Computed values

AlSiP3 (space group Pnma, no. 62), (100) surface plane, 5.9 Å slab by PBEsol (remark: doubtful: the cells may differ in a second way, such as a distortion that only some of them made, so their differences needn't come from the stated change) => conduction band minimum below the vacuum level 4.1 eV
CsLiTeCl6 (space group P312), (11-20) surface, 6.6 Å film by HSE06 => conduction band minimum below the vacuum level 4.6 eV
BaAgBi (space group P4/nmm, no. 129), (100) surface plane, 7.5 Å slab by PBEsol => conduction band minimum below the vacuum level 3.2 eV
SrMnF6 (space group R-3m, no. 166), (11-20) surface plane, 3.6 Å slab by HSE06 => conduction band minimum below the vacuum level 5.0 eV
La3CuO6 (space group P2/m), (110) surface, 12.6 Å film by r2SCAN => conduction band minimum below the vacuum level 4.3 eV
AgP2BiSe6 (space group R-3, no. 148), freestanding sheet, 1 ML by LDA (remark: doubtful) => conduction band minimum below the vacuum level 4.4 eV
cubic V4GaSe8, (001) surface plane, 5.0 Å slab by PBEsol => conduction band minimum below the vacuum level 5.0 eV
TeP2O6F2 (space group P-3, no. 147), freestanding sheet, 1 ML by r2SCAN+rVV10 => conduction band minimum below the vacuum level 3.0 eV
Ge6TeSe5 (space group Cm, no. 8), (010) surface plane, 17.8 Å slab by LAK => conduction band minimum below the vacuum level 4.1 eV
AsP3, freestanding sheet by r2SCAN+rVV10 (remark: doubtful) => conduction band minimum below the vacuum level 4.0 eV
Ge3SiC (space group Cm, no. 8), (010) surface plane, 3.7 Å slab by PBEsol => conduction band minimum below the vacuum level 4.3 eV
K2MgGeSe4, (100) film, about 12 Å thick (on the ordered crystal's own axes), with Te for the outermost Se by PBEsol => conduction band minimum below the vacuum level 4.1 eV